First-principles data

| Formula | Space group | System | Method | Energy relative to the unstrained cell [meV/atom] | Mean in-plane stress, positive in tension [GPa] |
|---|---|---|---|---|---|
| AlNi$_{4}$Si$_{3}$Y$_{2}$ | P-4m2, no. 115 | +1.6% biaxial (001) strain at constant perpendicular cell length | DFT (PBEsol) | 6.798 | 4.595 |